Calculated properties

- I41/amd WB(001) on P-3m1 CaMg2As2(0001): r2SCAN+rVV10 with HSE06 band edges (remark: this method failed a lab check: a barrier's change between two metals on one substrate) ΦBn 0.53 eV, ΦBp 1.31 eV
- Cmcm TiSi2(021) on Fd-3m La2Zr2O7(110): r2SCAN+rVV10 with HSE06 band edges (remark: this method failed a lab check: a barrier's change between two metals on one substrate) ΦBn 1.68 eV, ΦBp 3.86 eV
- Hf-terminated orthorhombic perovskite-type SrHfO3(101)/Zr(0001) interface: r2SCAN+rVV10 with HSE06 band edges ΦBn 1.42 eV
- Fm-3m Rh2P(100) on I4mm BaSrTi2O6(110) [perovskite (100)]: r2SCAN+rVV10 with HSE06 band edges (remark: this method failed a lab check: a barrier's change between two metals on one substrate) ΦBn 0.85 eV, ΦBp 2.46 eV
- Sr-terminated orthorhombic perovskite-type SrHfO3(101)/Pd(001) interface: r2SCAN+rVV10 with HSE06 band edges ΦBn 3.15 eV
- Zr3Au/ZnO(10-10): r2SCAN with HSE06 band edges (remark: this method failed its lab check) ΦBn -0.39 eV, ΦBp 2.88 eV
- PdCoO2/InGaAs2(001): r2SCAN with HSE06 band edges (remark: this method failed a lab check: a barrier's change between two contacts on one III–V crystal; this method failed a lab check: a barrier's change between two nitrides or other such compounds on Si or Ge) ΦBn -0.49 eV, ΦBp 1.00 eV
- WNi4/β-Ga2O3(001): r2SCAN with HSE06 band edges (remark: this method failed its lab check) ΦBn 0.85 eV, ΦBp 3.34 eV
- Pm-3m YPt3(100) on P3121 Te(10-10): r2SCAN+rVV10 with HSE06 band edges (remark: this method failed a lab check: a barrier's change between two metals on one substrate) ΦBn 0.44 eV, ΦBp -0.03 eV
- 1T-TaS2/SnSe2 monolayer: r2SCAN+rVV10 with HSE06 band edges (remark: this method failed a lab check: a barrier's change between two contacts, against spectra) ΦBn 0.289 eV, ΦBp 1.146 eV
- Pa-3 PdSb2(100) on Pnma Ca2GeO4(101): r2SCAN+rVV10 with HSE06 band edges (remark: this method failed a lab check: a barrier's change between two metals on one substrate) ΦBn 2.30 eV, ΦBp 3.16 eV
- Fm-3m TiC(100) on F-43m InP(100): r2SCAN+rVV10 with HSE06 band edges (remark: this method failed a lab check: a barrier's change between two metals on one substrate) ΦBn 0.07 eV, ΦBp 1.32 eV
- amorphous Ga0.8Nd0.2O1.5 on monolayer WSe2: r2SCAN with hybrid band edges (remark: a learned potential made the glass; this method failed its lab check; 4f levels left out) electron barrier from WSe2 into Ga0.8Nd0.2O1.5 0.267 eV, hole barrier from WSe2 into Ga0.8Nd0.2O1.5 2.991 eV
- monolayer WS2 on TiN(100): r2SCAN+rVV10 with HSE06 band edges (remark: this method failed a lab check: a barrier's change between two contacts, against spectra) ΦBn 0.137 eV, ΦBp 1.929 eV
- VPt2/AlGaN2(10-10): r2SCAN with HSE06 band edges (remark: this method failed its lab check) ΦBn 1.87 eV, ΦBp 2.32 eV
- Ta0.8Si0.2O2.4 on a Ga2AsSb substrate: r2SCAN with hybrid band edges (remark: a learned potential made the glass; this method failed its lab check) electron barrier from Ga2AsSb into Ta0.8Si0.2O2.4 1.626 eV, hole barrier from Ga2AsSb into Ta0.8Si0.2O2.4 4.023 eV